Calculations on the reaction Ru(tmm)(CO)3 → Ru(tmm)(CO)2* + CO* (Ru(tmm)(CO)3 = tricarbonyl(trimethylenemethane)ruthenium) at a full inhibitor layer of 1-hexene (bound by BuCHCH2 → C6H11* + ½ H2; 4.4 per nm²) on clean (0001) facet of Ru (A = 1.57 nm² per cell) with optB88-vdW//r²SCAN+rVV10 (remark: not checked against measurements; an unconfirmed saddle; the inhibitors move aside, over an unknown barrier; the top may be a constrained point on the way into the layer) yield a transition-state energy (relative to the separated reactants) of 0.26 eV, an activation barrier (from the adsorbed state) of 0.99 eV and a shift of the transition-state energy by the inhibitor (inhibited less uninhibited surface, each at its best site) of 3.41 eV.
With optB88-vdW//r²SCAN+rVV10, we obtain for the reaction Hf(NMe2)4 → Hf(NMe2)3* + NMe2* (Hf(NMe2)4 = tetrakis(dimethylamido)hafnium) at a full inhibitor layer of CF3C2H4SH (bound by CF3C2H4SH → C3H4SF3* + ½ H2; 6.1 per nm²) on clean (110) facet of W (A = 1.48 nm² per cell) (remark: not checked against measurements; a surface atom is drawn up, over an unknown barrier; from a constrained structure, not a true saddle) a transition-state energy (relative to the separated reactants) of 8.89 eV, an activation barrier (from the adsorbed state) of 9.72 eV and a shift of the transition-state energy by the inhibitor (inhibited less uninhibited surface, each at its best site) of 11.85 eV.
Calculations on the reaction O-H* + Hf(NO3)4 → O-Hf(NO3)3* + HNO3 on wurtzite-structure (B4) CoO(0001) with 5.7 bridging OH per nm², standing in for the native oxide of cobalt (A = 1.40 nm² per cell) with optB88-vdW//r²SCAN+rVV10 (remark: r2SCAN+rVV10 missed its lab check on barriers; a lower path may exist; this method nearly closes the oxide's gap) yield a transition-state energy (relative to the separated reactants) of -1.52 eV.
Calculations on the reaction Ru(EtCp)2 → C14H17Ru* + H* (by C-H scission; Ru(EtCp)2 = bis(ethylcyclopentadienyl)ruthenium) at a full inhibitor layer of (dimethylamino)dimethyl(octyl)silane (bound by SiMe2(nOct)(NMe2) → SiC12H28N* + ½ H2; 1.3 per nm²) on clean (111) facet of Cu (A = 1.48 nm² per cell) with optB88-vdW//r²SCAN+rVV10 (remark: not checked against measurements; an unconfirmed saddle; the inhibitors move aside, over an unknown barrier) yield a transition-state energy (relative to the separated reactants) of 0.96 eV, an activation barrier (from the adsorbed state) of 1.93 eV and a shift of the transition-state energy by the inhibitor (inhibited less uninhibited surface, each at its best site) of 0.78 eV.